3C-carborundum (space group F-43m, #216), Re_Si defect, chemical potentials referenced to the elemental phases | DFT-HSE06 (remark: a hybrid suits this metal reservoir poorly; not checked against measurements) | defect formation energy with EF halfway between the VBM and CBM 4.05 eV | thermodynamically stable charge state at EF = E_VBM + Eg/2 1 e | E_f(q = +2, EF = E_VBM) 2.62 eV | E_f(q = +1, EF = E_VBM) 2.94 eV | E_f(q = 0, EF = E_VBM) 5.01 eV
hexagonal boron nitride, Ag_i defect, chemical potentials referenced to the elemental phases | r2SCAN+rVV10 with HSE06 band edges (remark: a lower state may be missing; not checked against measurements) | defect formation energy with EF halfway between the VBM and CBM 3.85 eV | thermodynamically stable charge state at EF = E_VBM + Eg/2 1 e
diamond cubic elemental silicon, vanadium at an interstitial site, chemical potentials referenced to the elemental phases | DFT-HSE06 (remark: a lower state may be missing; a hybrid suits this metal reservoir poorly; not checked against measurements) | defect formation energy with EF halfway between the VBM and CBM 1.10 eV | thermodynamically stable charge state at EF = E_VBM + Eg/2 1 e | E_f(q = +2, EF = E_VBM) 0.11 eV | E_f(q = +1, EF = E_VBM) 0.53 eV | E_f(q = 0, EF = E_VBM) 1.58 eV
hafnium(IV) oxide (space group P4_2/nmc, #137), Mo_i defect, chemical potentials referenced to the elemental phases | r2SCAN with HSE06 band edges (remark: a lower state may be missing; not checked against measurements) | defect formation energy with EF halfway between the VBM and CBM 3.56 eV | thermodynamically stable charge state at EF = E_VBM + Eg/2 2 e
lead zirconate titanate 50/50 (space group R3m, #160), Si_Zr defect, chemical potentials referenced to the elemental phases | r2SCAN with HSE06 band edges (remark: not checked against measurements) | defect formation energy with EF halfway between the VBM and CBM 2.62 eV | thermodynamically stable charge state at EF = E_VBM + Eg/2 0.00 e
GeSi3 (space group P-4m2, #115), Pb_Si defect, ordered alloy, Wyckoff position 2g with 2 Si and 2 Ge neighbors at an average distance of 2.38 Å, chemical potentials of the pure elements | rev-vdW-DF2 with HSE06 band edges (remark: not checked against measurements) | defect formation energy with EF halfway between the VBM and CBM 1.41 eV | thermodynamically stable charge state at EF = E_VBM + Eg/2 0.00 e
monoclinic gallium sesquioxide, P_i defect, chemical potentials referenced to the elemental phases | r2SCAN with HSE06 band edges (remark: a lower state may be missing; an unsure finite-size correction; not checked against measurements) | defect formation energy with EF halfway between the VBM and CBM 0.14 eV | thermodynamically stable charge state at EF = E_VBM + Eg/2 5 e
HfSiO4 (space group I41/amd), B on Hf's site, with the pure elements as reservoirs | rev-vdW-DF2 with HSE06 band edges (remark: not checked against measurements) | defect formation energy with EF halfway between the VBM and CBM 7.94 eV | thermodynamically stable charge state at EF = E_VBM + Eg/2 -1 e